When Sr₂Bi₂S₅ (space group Pnma) is calculated with r2SCAN+rVV10, the ΔHf is -1.4 eV atom⁻¹.
We ran r2SCAN meta-GGA on DyThNi₄ (space group Pmmm) and found that its ΔHf is -0.4 eV atom⁻¹.
When HfGaGe (space group Cmcm) is calculated with r2SCAN meta-GGA, the ΔHf is -0.5 eV atom⁻¹.
When Ag₂Nb₃TeS₆ (space group Amm2) is calculated with r2SCAN meta-GGA, the ΔHf is -1.0 eV atom⁻¹.